Simulation summary

Calculations on Ag2GaBO4 (space group I-4) with HSE03 yield a m_e* of 0.34 mₑ. Calculations on Ni substituting for Al in Pt3Al (space group I4/mcm) (25% Ni) with WC yield a DOS within ~0.4 eV of E_F of 0.926 states/eV per atom, a spin polarization P close to the Fermi level of -13.22 %, a total spin moment m_s of the cell of 1.151 μ_B and a highest spin magnetic moment among all atomic sites of 0.692 μ_B.